{"formula": "PbNa2I4", "sg": "Imma", "case": "ordered Imma structure with 62% unlike-atom pairs", "xc": "PET-OMat-S (machine-learned potential)", "formation energy [eV/atom]": -1.08}